First-principles data

Crystal; Symmetry; Case; Functional; Remark; Result; observed
In2NAs; Pmc21; -; r2SCAN; -; "lattice constant a 3.908 Å; b 6.791 Å; unit-cell edge length c 6.397 Å; density 6.233 g/cc; mean distance to the closest neighbouring atom 2.299 Å; smallest interatomic separation 2.183 Å"; -
9R-barium metasilicate; -; -; HSE06; -; "lattice constant a 5.535 Å; unit-cell edge length c 19.93 Å; density 6.032 g/cc; mean distance to the closest neighbouring atom 2.003 Å; mean bond length at the Ba site for 12-fold coordination 2.807 Å"; BaSiO3 (P212121): density = 4.4 g/cm³ (given as specific gravity)
ScCo; Pm-3m, cubic; Hf at the Sc position (Hf(Sc)), 1 of 16 replaced; r2SCAN; -; "lattice constant a 3.134 Å; average distance from the dopant site to its 8 nearest neighbors 2.685 Å; ΔV_atom/V_atom 0.222 %"; -
Sc4As2SeS; P2/m; -; r2SCAN; -; "lattice constant a 6.626 Å; b 3.826 Å; unit-cell edge length c 6.627 Å"; -
BaMnPtO6; P312, trigonal; -; r2SCAN; -; "lattice constant a 5.120 Å; unit-cell edge length c 5.711 Å; density 6.191 g/cc; mean distance to the closest neighbouring atom 1.970 Å; smallest interatomic separation 1.873 Å"; -
In2Ga2SnO8; C2/m, monoclinic; -; r2SCAN; -; "lattice constant a 11.66 Å; b 3.165 Å; unit-cell edge length c 10.19 Å"; -
Sr2Pd4InAs3; C222, orthorhombic; -; r2SCAN; -; "lattice constant a 6.199 Å; b 6.200 Å; unit-cell edge length c 10.71 Å"; -
Nb2Mo2S7Se; Pm, monoclinic; -; r2SCAN+D3(BJ); -; "lattice constant a 5.677 Å; b 3.277 Å; unit-cell edge length c 12.26 Å"; -
In2GeSTe2; Fmm2, orthorhombic; -; PBEsol; -; "lattice constant a 5.928 Å; b 5.934 Å; unit-cell edge length c 17.64 Å; density 6.312 g/cc; mean distance to the closest neighbouring atom 2.779 Å; mean nearest-neighbour distance of Ge 2.531 Å"; -
PtAgF6; R-3; S substituting for F, 1 in 24; r2SCAN; -; "lattice constant a 5.082 Å; unit-cell edge length c 14.80 Å; ⟨dNN⟩ at the dopant site 2.153 Å; ΔV_atom/V_atom 1.471 %"; -
Mo4S2Se5Te; Pm, monoclinic; vanadium at the Mo position (next to 2 S, 3 Se and 1 Te), 1 of 16 replaced; r2SCAN+D3(BJ); -; "lattice constant a 5.712 Å; b 3.302 Å; unit-cell edge length c 12.95 Å; average distance from the dopant site to its 6 nearest neighbors 2.467 Å; ΔV_atom/V_atom -0.571 %"; -
MoPt2Si3; Pmc21, orthorhombic; Mn at the Pt position (Mn(Pt)) (5-fold site), 12.5% Mn-doped; r2SCAN; -; "lattice constant a 3.468 Å; b 9.196 Å; unit-cell edge length c 5.508 Å; average distance from the dopant site to its 5 nearest neighbors 2.462 Å; ΔV_atom/V_atom -0.525 %"; -
AuSb; Fm-3m, cubic; -; PBEsol; -; lattice constant a 5.654 Å; -
Pd2Zn3; R-3m, rhombohedral; Hg at the Zn position (Hg(Zn)) (next to 6 Pd and 8 Zn), 1 of 21 replaced; r2SCAN; -; "lattice constant a 4.225 Å; unit-cell edge length c 13.87 Å; average distance from the dopant site to its 14 nearest neighbors 2.886 Å; ΔV_atom/V_atom 1.765 %"; -
Cd5Zn2Se7; Cm, monoclinic; S at the Se position (S(Se)) (site 1 of 7), 1 of 21 replaced; r2SCAN; -; "lattice constant a 7.316 Å; b 4.224 Å; unit-cell edge length c 24.47 Å; average distance from the dopant site to its 4 nearest neighbors 2.542 Å; ΔV_atom/V_atom -0.616 %"; -
GeSi2; Amm2; Ga substituting for Ge (next to 1 Ge and 3 Si), 1 in 12; r2SCAN; -; "lattice constant a 12.96 Å; b 3.844 Å; unit-cell edge length c 10.87 Å; average distance from the dopant site to its 4 nearest neighbors 2.401 Å; ΔV_atom/V_atom -0.032 %"; -
Gd2Ni12As7; P-6, hexagonal; Lu at the Gd position (Lu(Gd)) (15-fold site), 1 of 4 replaced; PBEsol; -; "lattice constant a 9.238 Å; unit-cell edge length c 3.785 Å; average distance from the dopant site to its 15 nearest neighbors 3.010 Å; ΔV_atom/V_atom -0.421 %"; -
W2Si; P-31m, trigonal; -; r2SCAN; -; "lattice constant a 5.840 Å; unit-cell edge length c 5.392 Å; density 12.38 g/cc; mean distance to the closest neighbouring atom 2.437 Å; mean bond length at the W site for 4-fold coordination 2.460 Å"; -
Fe4IrCoSi2; P-4m2, tetragonal; Al at the Si position (Al(Si)), 1 of 8 replaced; PBEsol; -; "lattice constant a 3.997 Å; unit-cell edge length c 5.659 Å; average distance from the dopant site to its 14 nearest neighbors 2.627 Å; ΔV_atom/V_atom 0.507 %"; -
Zr2CrIr2CuAl2; P-4m2; Pt substituting for Ir (site 2 of 2), 1 in 8; r2SCAN; -; "lattice constant a 4.421 Å; unit-cell edge length c 6.444 Å; average distance from the dopant site to its 8 nearest neighbors 2.722 Å; ΔV_atom/V_atom 0.025 %"; -
Ag2CdSiS2Se2; C2, monoclinic; -; r2SCAN; -; "lattice constant a 13.06 Å; b 5.676 Å; unit-cell edge length c 5.686 Å"; -
TiCo4Cu; F-43m, cubic; -; r2SCAN; doubtful; lattice constant a 6.604 Å; -
SnGe3O8; Cmmm, orthorhombic; -; r2SCAN; -; "lattice constant a 6.320 Å; b 6.413 Å; unit-cell edge length c 5.935 Å"; -
In2Al3N5; R3m, rhombohedral; Ga at the In position (Ga(In)) (site 2 of 2), 1 of 6 replaced; PBEsol; -; "lattice constant a 3.237 Å; unit-cell edge length c 40.05 Å; average distance from the dopant site to its 4 nearest neighbors 1.939 Å; ΔV_atom/V_atom -2.204 %"; -
Ca4AsS2Cl; I4/mmm; P substituting for As, 1 in 4; r2SCAN; -; "lattice constant a 5.760 Å; unit-cell edge length c 11.69 Å; average distance from the dopant site to its 6 nearest neighbors 2.825 Å; ΔV_atom/V_atom -0.503 %"; -
La5Pt2Sn; Fmmm, orthorhombic; -; r2SCAN; -; "lattice constant a 11.68 Å; b 11.71 Å; unit-cell edge length c 13.98 Å"; -
Ga8P3As5; Cm; -; r2SCAN; -; "lattice constant a 25.89 Å; b 3.950 Å; unit-cell edge length c 6.841 Å"; -
Na2Ga2GeSe6; Fdd2, orthorhombic; Al at the Ge position (Al(Ge)), 1 of 4 replaced; r2SCAN; -; "lattice constant a 13.17 Å; b 23.96 Å; unit-cell edge length c 7.613 Å; average distance from the dopant site to its 4 nearest neighbors 2.384 Å; ΔV_atom/V_atom -0.377 %"; -
ZrPtGa2; Pnma, orthorhombic; -; r2SCAN; -; "lattice constant a 6.623 Å; b 4.082 Å; unit-cell edge length c 9.904 Å; density 10.56 g/cc; mean distance to the closest neighbouring atom 2.621 Å; smallest interatomic separation 2.538 Å"; -
cobalt (Co); R-3m, rhombohedral; -; r2SCAN; -; "lattice constant a 4.557 Å; unit-cell edge length c 23.98 Å; density 8.847 g/cc; mean distance to the closest neighbouring atom 2.321 Å; smallest interatomic separation 2.239 Å"; Co (α, hcp, P63/mmc): density = 8.7 g/cm³
angelellite (Fe4As2O11); -; Sn at the Fe position (Sn(Fe)) (site 2 of 2), 1 of 8 replaced; r2SCAN; not the ground state; "lattice constant a 5.094 Å; b 6.541 Å; unit-cell edge length c 6.682 Å; average distance from the dopant site to its 6 nearest neighbors 2.056 Å; ΔV_atom/V_atom 2.065 %"; -
Fe3Ge2; C2/m, monoclinic; -; r2SCAN; -; "lattice constant a 8.684 Å; b 5.014 Å; unit-cell edge length c 6.947 Å"; -